Calculated properties

With r²SCAN, we obtain for Gd$_3$YO$_6$ in Cmc2$_1$, orthorhombic a largest on-site spin moment (sphere-integrated) of 6.86 Bohr magnetons, an average spin splitting in the highest 1 eV of occupied states of 0.021 eV, a mean spin splitting ⟨ΔE$_s$⟩ of the empty bands (lowest 1 eV) of 0.010 eV and an energy of the lowest competing magnetic order relative to the lowest altermagnetic order of 0.0 meV per magnetic atom.
With r2SCAN+rVV10, we obtain for Tl$_3$Sc$_3$PaSe$_8$ in R$\bar{3}$m, rhombohedral a largest on-site spin moment (sphere-integrated) of 0.93 Bohr magnetons.
With r2SCAN+U+rVV10, we obtain for TlNiInBr$_6$ in P312, trigonal a largest on-site spin moment (sphere-integrated) of 1.64 Bohr magnetons.
Calculations on Hf$_2$Ag$_3$Au in P4mm, tetragonal with r²SCAN yield a largest on-site spin moment (sphere-integrated) of 0.21 Bohr magnetons.
Calculations on ScMoF$_6$ in Fm$\bar{3}$m, cubic with r2SCAN+U yield a largest on-site spin moment (sphere-integrated) of 1.75 Bohr magnetons.
Calculations on Cu(O$_2$)F$_3$ in P2/m, monoclinic with r2SCAN+rVV10 yield a largest on-site spin moment (sphere-integrated) of 1.09 Bohr magnetons.
With r2SCAN+rVV10, we obtain for RbCmSe4 in P4/nbm a largest on-site spin moment (sphere-integrated) of 6.80 Bohr magnetons.
With r²SCAN, we obtain for VCr3Ir4 in I4/mmm a largest on-site spin moment (sphere-integrated) of 2.73 Bohr magnetons.
With r²SCAN, we obtain for MnRuIr3 in C2/m a largest on-site spin moment (sphere-integrated) of 3.50 Bohr magnetons.
With r2SCAN+U, we obtain for Na2MnF4 in Pbam a largest on-site spin moment (sphere-integrated) of 4.23 Bohr magnetons, an average spin splitting in the highest 1 eV of occupied states of 0.001 eV, a mean spin splitting ⟨ΔE$_s$⟩ of the empty bands (lowest 1 eV) of 0.012 eV and an energy of the lowest competing magnetic order relative to the lowest altermagnetic order of 0.1 meV per magnetic atom.
With r²SCAN, we obtain for FeRh$_2$Cu in P4/mmm, tetragonal a largest on-site spin moment (sphere-integrated) of 3.39 Bohr magnetons.
Calculations on Na3Cu(NO3)(P2O7)·3H2O in P21/m with r2SCAN+U yield a largest on-site spin moment (sphere-integrated) of 0.75 Bohr magnetons, an average spin splitting in the highest 1 eV of occupied states of 0.010 eV and a mean spin splitting ⟨ΔE$_s$⟩ of the empty bands (lowest 1 eV) of 0.003 eV.
With r²SCAN, we obtain for SrYCu$_2$O$_5$ in P4/mmm, tetragonal a largest on-site spin moment (sphere-integrated) of 0.64 Bohr magnetons.
With r²SCAN, we obtain for FeRuRh$_6$ in P4/mmm, tetragonal a largest on-site spin moment (sphere-integrated) of 3.43 Bohr magnetons.
Calculations on MnCu$_8$Zn$_2$ in P$\bar{1}$, triclinic with r²SCAN yield a largest on-site spin moment (sphere-integrated) of 3.84 Bohr magnetons.
Calculations on MnInF$_3$ in Pm$\bar{3}$m, cubic with r2SCAN+U yield a largest on-site spin moment (sphere-integrated) of 4.25 Bohr magnetons.